DFT results

Compound & Space group & System & Method & Remark & Result \\
\hline
the reaction CO2* → CO* + O* on Al/Ni-terminated NiAl(110) precovered with 4.3 CO per nm² & - & 0.94 nm² cell & RPBE//rev-vdW-DF2 & the saddle is mainly another motion than the bond's breaking & reverse barrier height, E$_b$,rev, from products at infinite separation on the surface 1.38 eV; ΔE$_a$,app (covered − clean), with gas-phase reference states -0.15 eV \\
tetragonal rutile tin dioxide & - & migration of the Si$_\text{Sn}$–V$_\text{Sn}$ pair, path: the lowest for long-range travel along one line, charge -4 & HSE06 & a rival form or path lies close; not checked against measurements & migration volume ΔV$_m$ = ∂E$_m$/∂P 4.0 Å³; ∂E$_m$/∂ε$_{biax}$ in the (001) plane, tensile strain positive -226 meV/%; lower limit over orientations of the slope of hopping barrier versus tensile strain, uniaxial loading along [100] -52 meV/%; largest (most positive) strain coefficient of the migration energy among orientations, under uniaxial tension along [100] -43 meV/% \\
thermal atomic layer deposition of IrSi from iridium acetylacetonate, Ir(acac)3, and then SiH$_3$CH$_3$ on the Si-terminated IrSi(011) surface (lattice parameters b < a < c) & - & doses: 10 Pa for 2 s then 100 Pa for 10 s, with 5 s purges, acac: acetylacetonate & a mean-field microkinetic model on optB88-vdW//rev-vdW-DF2 (worse than guessing on published processes) & this model missed its lab check; growth from the precursor alone may be false; the model has no sink for the precursor's carbon, so any that stays limits growth; no growth of IrSi, with solid C favoured; that may be false, as this functional puts deposition too far uphill; not yet steady & net growth per cycle of iridium at a deposition temperature of 200 °C 0.00 atoms/nm²; net growth per cycle of silicon at a deposition temperature of 200 °C 0.00 atoms/nm² \\
amorphous InGaZnO4 & - & O atom (bonded to 2 In and 1 Zn; 3.27 Å from the defect) at interstitial H (charge +1; as a hydroxyl; nearest metals Ga at 2.5 Å, In at 2.6 Å, In at 2.7 Å, In at 2.9 Å and Ga at 2.9 Å) & HSE06 on r2SCAN geometries & such values missed their lab check; a learned potential made the glass; includes a lasting rearrangement of the glass & ¹⁷O quadrupole coupling C_Q (eQV_zz/h) 5.90 MHz \\
polar orthorhombic (Pca21) ZrO$_2$ with Mg on 3.12% of the cation sites and compensating vacancies on 1.56% of the O sites & - & (001) layer under equibiaxial strain of +2%, one Zr$_{31}$MgO$_{63}$ special quasi-random cell, domain-wall-free switching through Pbcm with oxygen displaced across the cation layers & HSE06 on r2SCAN+rVV10 geometries & - & calculated band gap E$_g$ (at the transition state) 4.66 eV \\
aqueous wet-etch step in which water breaks the Si-Cl bond of the post-halogen-etch silicon model cluster Si(SiH$_3$)$_3$-Cl & - & extra explicit H2O: 3, medium: pure water, mechanism: associative & ωB97M-V/SMD//B3LYP-D4 & this method missed its lab check & Gibbs free energy of activation ΔG‡ at 25 °C for the greatest climb from the reactants or any previously reached minimum 24.9 kJ/mol; log10 of the reaction rate per bond in 1/s from the Eyring equation for pure water at 25 °C 8.4 \\
the reactant complex of the gas-phase insertion AlH(CH3)2 + SiH2 → AlH(SiH2CH3)(CH3) & - & singlet & ωB97M-V//ωB97X-D3(BJ) & not checked against measurements & relative enthalpy ΔH at 298 K (isolated reactants taken as zero) -179.2 kJ/mol \\
elementary step cyclo[C(CH)CHCHCHCH]* + O* -> cyclo[C(C)CHCHCHCH]* + OH* on the Rh(111) surface & - & - & optB88-vdW//rev-vdW-DF2 & not checked against measurements & surface reaction energy ΔE, each adsorbate in its own cell 0.32 eV \\
4H-silicon carbide & P6$_3$mc, No. 186 & vacancy–O complex (VSi–OC), 4H polytype, charge 0, spin 1, on the hexagonal site of C and the quasi-cubic site of Si, about Cs symmetry, nucleus: C with 4 Si at 1.88 to 1.90 Å, 2.95 Å from the atom with the most spin, mean of 2 alike & HSE06 & - & A$_{iso}$(¹³C) 7.19 MHz; ¹³C anisotropic hyperfine parameter b (A∥ = a + 2b) 1.79 MHz; Voronoi atomic spin population ρ 0.032 electrons; s-orbital spin population in the atom's PAW sphere 0.003 electrons; N$_p$↑ − N$_p$↓ in the atom's PAW sphere 0.018 electrons \\
m-hafnium oxide & - & Ru-on-Hf substitution (RuHf) & HSE06 & - & highest stable defect charge state 2 e; lowest stable charge state -4 e \\
clean Mo(110) surface & - & reaction Ru(tmm)(CO)3 → Ru(tmm)(CO)2* + CO* (Ru(tmm)(CO)3 = tricarbonyl(trimethylenemethane)ruthenium) at a full inhibitor layer of acetylacetone (enol) (bound by Hacac → C5H7O2* + ½ H2; 3.3 per nm²), less one molecule per cell,, lateral cell area 1.54 nm², under 10 Pa of gas & transition-state theory on rev-vdW-DF2//r2SCAN+rVV10 & not checked against measurements; from a constrained structure, not a true saddle; the product can fall back, so it assumes a further step that takes 1 s; the top may be a constrained point on the way into the layer; with estimated vibrations & lg(r$_{net}$ / s⁻¹) per site, competing pathways excluded, T = 150 °C -4.7; lg(r$_{net}$ / s⁻¹) per site, competing pathways excluded, T = 250 °C -5.1; lg(r$_{net}$ / s⁻¹) per site, competing pathways excluded, T = 350 °C -6.6 \\
N_O substitutional defect in an Pt(111)/amorphous HfO$_2$/Pt(111) metal-insulator-metal stack & - & distance to the outermost electrode plane 0.9 Å, interface 1, neighbours: 2 Hf, 1 Pt, sheet density 9.9×10¹³ cm⁻² & PBEsol & one site in one model; the defect moves or rebonds away from this site; includes a wider rearrangement of the stack; not checked against measurements & formation energy at the Fermi energy of the electrode, using N$_2$ and O$_2$ molecules as chemical potential references 2.77 eV \\